Calculations on monoclinic Fr3Cs3H2F4 in C2/m, monoclinic with r²SCANh yield a theoretical Eg of 3.9 eV.

With r2SCAN, we obtain for Ba2Zn2AsSbF2 in P4mm (-1% uniaxial strain along [100]) (remark: without LO-TO splitting) a highest optical phonon frequency at Γ of 263 cm-1.

With SCAN+rVV10, we obtain for orthorhombic NaBiSn2O6 in Imm2, orthorhombic a volume per atom of 13 Å3/atom.

Calculations on tetragonal Li2CdSiSe4 in I-4, tetragonal (ε_[100] = -2.4%, uniaxial) with vdW-DF-cx yield a theoretical minimum vertical band gap of 2.424 eV.